First-principles data

A nanosheet of ordered GeTe0.75S0.25 was studied in PBEsol (remark: doubtful: it includes the strain energy of another functional's geometry), where its energy of mixing from GeS and GeTe as such sheets equals 17.34 meV/atom.